DFT results

Task: estimate the r2SCAN+rVV10 result for BaInGeF in P4/nmm.
Answer: reflectivity (450 nm) 45 %, reflectivity (550 nm) 53 %, reflectivity (633 nm) 46 % and reflectivity (650 nm) 44 %

Task: estimate the DFT-r2SCAN result for the Sr-Co-In compound SrCo2In9 in P6/mmm.
Answer: V/N 23.1 Å^3/atom

Task: estimate the DFT-r2SCAN result for YPaS3 (yttrium protactinium sulfide) in Pnma.
Answer: computed electronic band gap E_g with SOC included 0.00 eV

Task: estimate the r2SCAN+rVV10 shifted to the HSE06 gap result for NaH2Cl3 in P21/m.
Answer: direct absorption onset at α = 1 μm⁻¹ 6.90 eV, computed E_onset − E_g 0.26 eV, direct absorption onset at α = 10 μm⁻¹ 7.38 eV, 589 nm absorption coefficient due to k-conserving transitions 0.00 per μm and ideal solar cell efficiency for a 0.5 μm thick absorber with direct absorption only 0.0 %

Task: estimate the r2SCAN shifted to the HSE06 gap result for ordered Rb0.5Li0.5F in C2/c.
Answer: long-wavelength index of refraction 1.41, optical dielectric constant 1.99, RI at 589 nm 1.42, optical anisotropy Δn in the long-wavelength limit 0.006, birefringence Δn at 589 nm 0.006 and Abbe value 100

Task: estimate the DFT-r2SCAN result for Na2MnVSe4 in P2/m.
Answer: average Bader volume per Na atom 9.4 Å3, average Bader volume per Mn atom 11.4 Å3, average Bader volume per V atom 10.8 Å3 and average Bader volume per Se atom 32.1 Å3

Task: estimate the r2SCAN+rVV10 result for K3AlTe3 (potassium aluminum telluride) in P21/c.
Answer: electron effective mass 0.91 m0

Q: What does r2SCAN+U give for BaTm2CuO5 (barium thulium copper oxide) in Pnma?
A: The non-4f contribution to the total magnetic moment is 0.00 μB per formula unit.

Q: What does r2SCAN+rVV10 give for C8H8F4I2N2 in P21/c?
A: The zz component of the N electric-field-gradient tensor in its principal axis system is -7.25 ×10²¹ V/m², the N-site field-gradient asymmetry parameter is 0.06, the magnitude of the N quadrupole coupling constant is 3.58 MHz, the highest NQR transition frequency for N is 2.74 MHz, the zz component of the I electric-field-gradient tensor in its principal axis system is 124 ×10²¹ V/m² and the I-site field-gradient asymmetry parameter is 0.04.

Q: What does DFT-r2SCAN give for the Sr-Au-Al compound SrAu4Al2 in I4/mmm?
A: The absorptive part of the interband relative permittivity at 3 eV is 9.7 and the absorptive part of the interband relative permittivity at 5 eV is 5.2.

Task: estimate the DFT-r2SCAN result for YbGa2Ge3 (ytterbium gallium germanide) in Cmc21.
Answer: electronic DOS at the Fermi energy 0.18 per eV per atom

Task: estimate the DFT-HSE06 result for Cu3(P2O7)2 in P-1.
Answer: computed direct gap E_g^dir 1.84 eV

Q: What does DFT-r2SCAN give for Li2DyTmSe4 in P2/m?
A: The ΔE_f is -1.96 eV/atom.

Task: estimate the DFT-r2SCAN result for the Zr-Ni-Pd-Al compound Zr2NiPd3Al2 in P3m1.
Answer: bulk modulus K 158 GPa

Task: estimate the DFT-r2SCAN result for Sr3Ce2UN6 (strontium cerium uranium nitride) in C2/m.
Answer: ρλ figure of merit along the worst transport axis 99.7 ×10⁻¹⁶ Ω m² and current spin polarization 91 %

Q: What does DFT-r2SCAN give for the Mo-Co compound MoCo2 in Cmcm?
A: The average Bader volume per Mo atom is 13.6 Å3 and the average Bader volume per Co atom is 11.6 Å3.